DFT results

Task: estimate the HSE06 on r2SCAN+rVV10 geometries result for HfO<sub>2</sub> + 18.8 at.% Si (cation basis), orthorhombic Pbca, antipolar (relaxed lattice parameters and positions (zero stress), one Hf<sub>26</sub>Si<sub>6</sub>O<sub>64</sub> SQS, no configurational averaging) (remark: not checked against measurements; the monoclinic phase is strongly distorted).
Answer: relative energy (monoclinic phase = 0) 111.2 meV per formula unit

Task: estimate the DFT-PBEsol result for Ge:ZrO<sub>2</sub>, tetragonal P42/nmc, 12.5% cation-site substitution, dopants ordered into adjacent cation planes in turn perpendicular to the polar-phase b axis (σ = 0, Zr<sub>28</sub>Ge<sub>4</sub>O<sub>64</sub> supercell) (remark: the same calculation in r2SCAN+rVV10 missed its lab check; the monoclinic phase is strongly distorted).
Answer: relative energy (monoclinic phase = 0) -1.7 meV per formula unit

Q: What does DFT-PBEsol give for antipolar orthorhombic (Pbca) ZrO2 with La on 12.5% of the cation sites and compensating vacancies on 3.12% of the O sites, with the dopants filling adjacent cation planes in turn, normal to the polar phase's c axis (σ = 0, Zr<sub>28</sub>La<sub>4</sub>O<sub>62</sub> supercell) (remark: not checked against measurements; the antipolar phase is strongly distorted)?
A: The relative energy (monoclinic phase = 0) is -28.5 meV per formula unit.

Task: estimate the HSE06 on r2SCAN+rVV10 geometries result for ZrO<sub>2</sub> + 37.5 at.% Sn (cation basis), orthorhombic Pbca, antipolar (relaxed lattice parameters and positions (zero stress), one Zr<sub>20</sub>Sn<sub>12</sub>O<sub>64</sub> SQS, no configurational averaging) (remark: not checked against measurements; the monoclinic phase is strongly distorted).
Answer: relative energy (monoclinic phase = 0) 105.3 meV per formula unit

Q: What does DFT-PBEsol give for Si:HfO<sub>2</sub>, tetragonal P42/nmc, 12.5% cation-site substitution, dopants ordered into adjacent cation planes in turn perpendicular to the polar-phase b axis (σ = 0, Hf<sub>28</sub>Si<sub>4</sub>O<sub>64</sub> supercell) (remark: the same calculation in r2SCAN+rVV10 missed its lab check; the monoclinic phase is strongly distorted)?
A: The relative energy (monoclinic phase = 0) is 11.3 meV per formula unit.

Q: What does r2SCAN+rVV10 give for tetragonal ZrO<sub>2</sub>:Ga,Nb (P42/nmc, 12.5% Ga and 12.5% Nb relative to all cations) (relaxed lattice parameters and positions (zero stress), one Zr<sub>24</sub>Ga<sub>4</sub>Nb<sub>4</sub>O<sub>64</sub> SQS, no configurational averaging) (remark: this method missed its lab check; the tetragonal cell is distorted, and is tetragonal only on average)?
A: The relative energy (monoclinic phase = 0) is 11.8 meV per formula unit.

Task: estimate the DFT (LDA) result for tetragonal (P42/nmc) ZrO2 with Si on 12.5% of the cation sites, with the dopants filling adjacent cation planes in turn, normal to the polar phase's c axis (stress-free, Zr28Si4O64 cell) (remark: the same calculation in r2SCAN+rVV10 missed its lab check; the monoclinic phase is strongly distorted).
Answer: relative energy (monoclinic phase = 0) -87.3 meV per formula unit

Task: estimate the DFT-PBEsol result for ZrO<sub>2</sub> + 12.5 at.% Si (cation basis), orthorhombic Pbca, antipolar (relaxed lattice parameters and positions (zero stress), one Zr<sub>28</sub>Si<sub>4</sub>O<sub>64</sub> SQS, no configurational averaging) (remark: not checked against measurements; the monoclinic phase is strongly distorted; a more distorted form of the stress-free monoclinic phase is lower).
Answer: relative energy (monoclinic phase = 0) 80.9 meV per formula unit